Simulation summary

orthorhombic Ca3YNP2 (space group Immm), under uniaxial strain of +1.5% in the [001] direction, other dimensions fixed by r2SCAN -> mean nearest-neighbour distance 2.558 Å, shortest N–X distance (X in the first shell) 2.282 Å, maximum distance from N to its first-shell neighbors 2.583 Å